Simulation summary

Compound & Space group & Case & Theory & Result \\
\hline
GeSn$_5$N$_8$ & Pm & - & MACE-MPA-0 (machine-learned potential) & E$_f$ 0.20 eV/atom \\
C15 CaAl$_2$ & Fd-3m & neutral missing calcium atom, 24-atom cell & PBEsol+D3(BJ) & DOS within ~0.4 eV of E$_F$ 0.541 states/eV per atom \\
MgCdTe$_2$ & P4/mmm & - & TPSS & DOS within ~0.4 eV of E$_F$ 0.173 states/eV per atom \\
Ti$_3$WC$_2$ & Ima2 & boron dopant on a carbon site (next to 4 Ti and 2 W), 1 in 8 & PBE & substitutional energy 0.66 eV \\